SrCaZr2O6 (P4/mmm) / DFT (r2SCAN) / average electron effective mass 0.52 m0
ordered GaAs0.125P0.375Sb0.5 (C2) / DFT (r2SCAN) / average electron effective mass 0.07 m0